Calculated properties

hydroxylated m-HfO2(-111) with terminal and bridging OH coverages of 2.3 and 2.3 nm⁻², surface Hf atom (bonded to 6 O, and to O of the adsorbate; 1.8 Å below the adsorbate-free surface's top heavy atom; one of 3 alike) beside intact adsorbed Ti(OMe)4, coverage 0.76 per nm²
functional: HSE06 ΔSCF on r2SCAN+rVV10 geometries
remark: its lab check passed, but had no case like this; its calibration, in a metal, may not carry over; a bond of the surface opens; less sure for a transition metal in a compound
core-level Hf 4f7/2 binding energy (from the vacuum level of the adsorbate-free surface, calibrated to one measured line): 21.51 eV

atomic Cl on tetragonal-phase WSi2(112), Si termination, precovered by 4.8 Cl per nm², 1.24 nm² cell
functional: r2SCAN+rVV10//rev-vdW-DF2
remark: the same calculation in rev-vdW-DF2 missed its lab check on clean surfaces; the surface itself rearranges
adsorption energy (negative if bound): -3.11 eV
change in adsorption energy from the clean surface (positive if weaker): 0.82 eV

NiCl2(10-14), ligand transfer Cl* + Sn(acac)2 → acac* + SnCl(acac), which hands acac to a top Ni atom (originally bonded to 5 Cl), 1.44 nm² cell
functional: r2SCAN+rVV10
zero-point correction to the reaction energy (from the separated reactants to the separated products): 0.00 eV

cleavage of Al(CH3)BrCl* into Al(CH3)Cl* + Br* on a D0₂₃ ZrAl3(110) slab terminated by Al
functional: rev-vdW-DF2
remark: this method missed its lab check
activation barrier from the adsorbed reactant: 0.05 eV
energy of the transition state relative to the gas-phase reactant: -1.94 eV